First-principles data

When Ba substituting for Nb in NbTe4 (C2/c) (1 in 6) is calculated with MS0 (remark: doubtful: it includes the strain energy of another functional's geometry), the substitutional energy is -0.47 eV.
We ran MACE-MPA-0 (machine-learned potential) on AuLa2Rh2 (Cmmm) (remark: without LO-TO splitting) and found that its ω_max(Γ) is 134 cm-1.
When GaSe2Y3(010) (Immm) (5.7 Å film) is calculated with PBEsol, the work function Φ is 3.54 eV.
When As2PdY2(11-20) (P63mc) (8.5 Å film) is calculated with r2SCAN, the E_vac − E_CBM is 3.53 eV.
We ran HISS+SOC on a 2D sheet of I6MgPb2 (C2/m) (2 layers) and found that its E_vac − E_VBM is 6.69 eV.
We ran PBEsol on PdSe6Zr2(100) (C2/m) (9.9 Å film) and found that its surface energy σ is 0.60 J/m².
When a neutral Sc-on-Y antisite (site 1 of 4) in Y6ScAlN8 (P2/m) (32-atom cell) is calculated with HSE06, the calculated maximum bandgap in the neighbourhood of the Fermi energy is 1.255 eV and the calculated energy gap between occupied and unoccupied states is 1.255 eV.
When NbRu2V(110) (P4/mmm) (6.2 Å film) is calculated with HSE06 (remark: doubtful: it includes the strain energy of another functional's geometry), the surface energy σ is 2.96 J/m².
We ran PBEsol on the point defect S_O (4-fold site) in O4Ti3 (I4/mmm) (1 in 20) and found that its N(E) within ~0.4 eV of EF is 0.400 states/eV per atom.
When the neutral point defect Ag_Cu in Ag8CuIn3 (P3m1) (48-atom cell) is calculated with SG4 (remark: doubtful: the cells may differ in a second way, such as a distortion that only some of them made, so their differences needn't come from the stated change), the N(E) within ~0.4 eV of EF is 0.275 states/eV per atom.
When the (10-10) surface of FeCo8Ni3 (P-31m) (3.7 Å film) is calculated with optB88-vdW, the work function Φ is 4.16 eV.
We ran PBEsol on the neutral point defect O_i in InSSe (P21/c) (24-atom cell) and found that its calculated maximum bandgap in the neighbourhood of the Fermi energy is 1.184 eV and its calculated energy gap between occupied and unoccupied states is 1.184 eV.
When Y2PTe (R3m) is calculated with LDA, the N(E) within ~0.4 eV of EF is 0.438 states/eV per atom.
We ran r2SCAN on AlHf4Ni (P4/mcc) and found that its heat of formation is -0.30 eV/atom.
When the point defect Hf_La in Ga2LaSc (P4/mmm) (1 in 8) is calculated with r2SCAN, the N(E) within ~0.4 eV of EF is 0.579 states/eV per atom.
We ran HSE06 on the point defect Na_Cd in AgAlCdTe3 (Cm) (1 in 6) and found that its calculated maximum bandgap in the neighbourhood of the Fermi energy is 1.275 eV and its calculated energy gap between occupied and unoccupied states is 0.000 eV.
When AgCrTi2 (P4/mmm) is calculated with PBEsol, the N(E) within ~0.2 eV of EF is 0.919 states/eV per atom and the average electron speed at the Fermi level is 3.089 10⁵ m/s.
We ran LDA on As2CsIn2ORb (Cm) (remark: doubtful: it includes the strain energy of another functional's geometry) and found that its energy of mixing ΔE_mix (reference states: Cs2In2As2O and Rb2In2As2O, both in space group C2/m) is 2.480 meV per atom.
We ran r2SCAN on CdHg2Se2Te(110) (Cmc21) (6.6 Å film) and found that its E_vac − E_VBM is 5.66 eV.
When Rh3Ru (P63/mmc) is calculated with r2SCAN, the N(E) within ~0.2 eV of EF is 1.378 states/eV per atom.
When Pt substituting for Rh (site 2 of 2) in NbRh (Pmma) (1 in 12) is calculated with PBEsol, the substitutional energy is -0.59 eV.
We ran mBEEF on NiPdTi2 (Cmmm) and found that its N(E) within ~0.4 eV of EF is 1.197 states/eV per atom.
We ran r2SCAN on the point defect Zn_Fe in Co4FeZr (F-43m) (1 in 4) and found that its substitutional energy is -0.04 eV.
We ran r2SCAN on Cu2InS2Se(010) (Cc) (17.4 Å film) and found that its surface energy σ is 0.57 J/m².